Simulation summary

crystal  symmetry  case  method  remark  result  experimental value
rhombohedral silver gallium disulfide  No. 166  -  DFT-PBEsol  -  ΔE_f -0.4 eV per atom  AgGaS2 (I-42d): formation enthalpy = -302.8 kJ/mol (298 K, EMF)
InAl3Sb2As2  Cm  +1.6% biaxial strain in the (010) plane  DFT-r2SCAN  -  longest Sb bond length in the first coordination shell 2.771 angstrom; strain component in the direction normal to (010) -0.907 %  -
trigonal YScAu2Ge2  No. 156  biaxial ε_∥ = -0.8%, (0001) plane  DFT-PBEsol  without LO-TO splitting  maximum zone-center phonon frequency (no LO-TO splitting) 235 1/cm  -
HfZrSnN  P-6m2  -  MACE-MPA-0 (machine-learned potential)  -  volume 17 Å³/atom  -